Simulation summary

compound & case & theory & remark & activation energy from the local Arrhenius slope for gaseous product desorption at 400 °C [eV] & log10(k$_{des}$/s⁻¹) of the gaseous product at 400 °C \\
\hline
OH-terminated amorphous SiO$_2$ (4.1 OH nm⁻²) & reaction [C2H3O2]* + MoOF4 → F* + [C2H3O2]MoOF3 at a full inhibitor layer of acetic acid (bound by AcOH + OH* → C2H3O2* + H2O; 3.4 per nm²), 1.45 nm² cell, gas at 10 Pa & transition-state theory on ωB97M-V//r2SCAN+rVV10 & not checked against measurements; one patch of a glass that a learned potential made; the slab has a lower form; with estimated vibrations & 0.92 & 12.4 \\